Within LDA, HfSnSSe3 (P3m1) is found to have a calculated minimum direct band gap of 0.899 eV.
Within MACE-MPA-0 (machine-learned potential), Cd2GeSiO6 (R3) is found to have a VRH shear modulus G of 54.58 GPa, an E_Hill of 146.2 GPa, an elastic modulus C11 of 304.6 GPa, an elastic modulus C12 of 131.1 GPa, an elastic modulus C13 of 73.32 GPa and an elastic modulus C33 of 231.7 GPa.
CoNiAl2 (P4/mmm) was studied in PET-OMAD-S (machine-learned potential), where its lowest Γ-point phonon frequency excluding acoustic modes (imaginary reported as negative) equals 180.9 cm-1.
LuScSi2O7 (C2) (+3.6% biaxial strain in the (100) plane, other dimensions held) was studied in optB88-vdW, where its me* equals 2.55 m₀.
As2S3 (C2/m) was studied in HSE06, where its calculated minimum direct band gap equals 1.578 eV. In the lab, As2S3 (phase not stated) shows a smallest direct gap of 2.9 eV (single crystal, 10 K, strong direct-transition edge, optical absorption).
Ca2ScNbO6 (P4/mmm) was studied in rSCAN (remark: doubtful), where its hole effective mass (harmonic mean over directions) equals 1.396 m₀.
BaSrZr2O6 (P4/mmm) (P4/mmm order with 67% unlike pairs) was studied in CHGNet 0.3.0+D3(BJ) (machine-learned potential) (remark: doubtful: the cells may differ in a second way, such as a distortion that only some of them made, so their differences needn't come from the stated change), where its atomic volume equals 14.8 Å^3/atom.
Within vdW-DF-cx, GeBi2S2Te2 (R3m) is found to have a me* of 0.17 m₀.
MnZnO2 (Pmc21) (-1% biaxial strain in the (001) plane) was studied in rigid-ion Morse (force field), where its atomic volume equals 12.6 Å^3/atom.
Within PBE, Sc3Al2N5 (R-3m) (-4.5% biaxial strain in the (0001) plane, other dimensions held) is found to have an elastic strain energy of 80.27 meV/atom and an average in-plane normal stress (+ tensile, − compressive) of -30.28 GPa.
Within MACE-MPA-0 (machine-learned potential), InAlSb2 (P-4m2) (-1% biaxial strain in the (110) plane) is found to have an elastic strain energy of 1.149 meV/atom and an average in-plane normal stress (+ tensile, − compressive) of -0.564 GPa.
GeSiN2O (P21) (-0.75% biaxial strain in the (100) plane) was studied in revPBE+D3(BJ)-ATM, where its calculated E_gap equals 3.84 eV.
Within PBE, PtSn3P2 (P1) (-0.8% biaxial strain in the (001) plane) is found to have a near-Fermi-level density of states (DOS, window half-width ≈ 0.4 eV) of 0.161 states/eV per atom.
Within RPBE, Ta2O5 (Cmmm) (+3% uniaxial strain along [100]) (remark: doubtful) is found to have a me* of 0.41 m₀.
Ge3Si (P-4m2) (-1% biaxial strain in the (100) plane) was studied in r2SCAN (remark: without LO-TO splitting), where its highest phonon wavenumber at q = 0 (without LO–TO splitting) equals 408 cm-1.
SrPbTi2O6 (Fm-3m) (-0.75% uniaxial strain along [111]) was studied in PBE (remark: doubtful), where its hole effective mass (harmonic mean over directions) equals 1.422 m₀.